First-principles data

crystal  symmetry  case  functional  remark  result
LaCoZn6  P4/mmm  -  HSE03  not the ground state  density of states within about 0.2 eV of the Fermi level 0.445 states/eV per atom; spin polarisation near the Fermi level -4.96 %; largest spin moment on one atom 2.021 μB
Zr3O  P6322  -  BEEF-vdW  -  density of states within about 0.2 eV of the Fermi level 0.699 states/eV per atom
W2TiS2Se4  #156  uniaxial strain ∥ [11-20]: -1.2%  r²SCAN+rVV10  -  density of states within about 0.2 eV of the Fermi level 0.265 states/eV per atom
CoPtNi  #156  (11-20)-plane biaxial strain: +3%  WC  -  density of states within about 0.2 eV of the Fermi level 1.221 states/eV per atom; mean Fermi velocity 3.166 10⁵ m/s; spin polarisation near the Fermi level -70.42 %; largest spin moment on one atom 1.889 μB
PtMo2Si2  #12  -  MS1  -  density of states within about 0.2 eV of the Fermi level 0.759 states/eV per atom
Bi4P3Se  Pm  -  PBEsol+D3(BJ)  -  density of states within about 0.2 eV of the Fermi level 0.360 states/eV per atom
hexagonal tungsten mononitride  #187  uniaxial strain ∥ [0001]: +3%  optB88-vdW  -  density of states within about 0.2 eV of the Fermi level 0.551 states/eV per atom; mean Fermi velocity 6.848 10⁵ m/s; energy relative to the unstrained cell 13.14 meV/atom; uniaxial stress, positive in tension 15.18 GPa
Cu2InGa4  #12  -  LDA  -  density of states within about 0.2 eV of the Fermi level 0.336 states/eV per atom